{"formula": "H at an interstitial site in amorphous In-Si-Zn oxide (In:Si:Zn = 3:1:2 at. ratio)", "case": "145-atom model no. 5", "xc": "r2SCAN", "remark": "a learned potential made the glass; not checked against measurements", "mean relative energy of all O-site configurations vs. the lowest-energy structure found, charge +1 [eV]": 1.10, "σ(E) across all O sites at charge +1 [eV]": 0.52}